Formula  Space group  Case  Functional  Result
Sc2Pd2Ga  Immm, orthorhombic  (100) slab, film 8.5 angstroms in thickness  r2SCAN meta-GGA  electronic density of states near the Fermi level (within about 0.2 eV) 0.676 states/eV per atom
ScAuIn  P63/mmc, hexagonal  (10-10) slab, film 12.4 angstroms in thickness  r2SCAN meta-GGA  ⟨d_NN⟩ 2.783 Å; separation of the film's two opposite outermost atomic planes 10.77 Å; min. internuclear distance 2.616 Å
Ti6NbBi  Amm2, orthorhombic  -  PET-OMat-S (machine-learned potential)  B_0 106 GPa
body-centered cubic Li  -  -  WC  electronic density of states near the Fermi level (within about 0.4 eV) 0.469 states/eV per atom
LiS  Fmmm, orthorhombic  -  DD-r²SCANH  computed bandgap 3.37 eV
layered hexagonal MgMoN2  -  gallium on the molybdenum site, 5.56% Ga-doped  HSE06 hybrid DFT  computed largest energy gap near the Fermi level 0.877 eV; computed HOMO-LUMO gap 0.000 eV
Mg2In3  R-3m, rhombohedral  (0001) slab, film 12.2 angstroms in thickness  DFT (PBEsol)  surface energy γ 0.58 J/m²
Ta2Pt  I4/mcm, tetragonal  (100) slab, film 12.7 angstroms in thickness  PET-MAD-S 1.6 (machine-learned potential)  surface energy γ 2.75 J/m²